{"formula": "SmCuO2", "sg": "R-3m", "case": "neutral O vacancy", "xc": "HSE06", "remark": "4f moments left out", "change in net magnetic moment per vacancy [μB]": 0.00}